Calculated properties

The complex formed by O replacing C and S replacing C in 4H-silicon carbide (most stable geometry for each charge state) was studied in HSE06 (remark: its two charges lie on unlike sites or axes; a charge isn't stable at this strain; not checked against measurements), where its thermodynamic transition level ε(+1/0) relative to the valence band maximum under -2% biaxial strain in the (001) plane equals 3.215 eV and its thermodynamic transition level ε(+1/0) relative to the valence band maximum under +2% biaxial strain in the (001) plane equals 2.317 eV.

Vanadium (V, which isn't a vacancy) on Al's site in rhombohedral LaAlO3 (R-3c) (in its lowest form at each charge) was studied in HSE06 (remark: rough, as the host's stress is far from linear; the supercell may bias an open shell's anisotropy; it may have changed its form; not checked against measurements), where its thermodynamic transition level ε(+2/+1) relative to the valence band maximum under -2% biaxial strain in the (001) plane equals 1.628 eV.

The complex formed by F replacing O and Hf replacing Al in α-aluminum oxide (most stable geometry for each charge state) was studied in HSE06 (remark: the supercell may bias an open shell's anisotropy; its two charges lie on unlike sites or axes; a charge isn't stable at this strain; not checked against measurements), where its thermodynamic transition level ε(+1/0) relative to the valence band maximum under -2% biaxial strain in the (001) plane equals 6.820 eV.